DFT results

With LAK, we obtain for Ti4Nb2C3N3 (space group Pm, monoclinic) a V/N of 11 Å³/atom. Calculations on neutral antisite Co on the Ni sublattice in TiCoNiSi6 (space group P3m1, trigonal) (36 atoms per supercell, pure elements as reference) with PBEsol yield a formation enthalpy of -0.4 eV. With PBEsol, we obtain for a Pt3Au(111) slab (space group Pm-3m, cubic) (4.6 Å thick film) a work function φ of 5.9 eV. With PBE, we obtain for Zn2Hg2S3Se (space group Pmm2) an isotropic shear modulus μ (Hill approximation) of 21.47 GPa, a Young's modulus (Voigt–Reuss–Hill average) of 57.15 GPa, a highest phonon frequency at q = 0 for the cell used in the calculation of 282.6 1/cm, a ν_VRH of 0.331, a vL (polycrystal) of 3.743 km s⁻¹ and a polycrystalline transverse sound velocity of 1.882 km s⁻¹. Experimentally, SnO (P4/nmm) has a smallest direct gap of 2.27 eV. Calculations on romarchite (SnO) with rev-vdW-DF2 yield a calculated lowest direct bandgap of 2.043 eV. Calculations on neutral antisite As on the P sublattice in Al2AsP (space group P-4m2, tetragonal) (calculated in a cell of 32 atoms) with PBEsol+D3(BJ) yield a calculated width of the largest electronic gap close to EF of 1.163 eV and a calculated ε(lowest unoccupied) − ε(highest occupied) of 1.163 eV. With PBE0@PBE, we obtain for the (100) surface of BaClBr (space group P4/nmm) (4.9 Å film) a calculated band-gap energy of 7.1 eV. Calculations on a TiTaSi4(100) slab (space group Pmma, orthorhombic) (7.1 Å thick film) with PW91 yield a work function φ of 4.3 eV.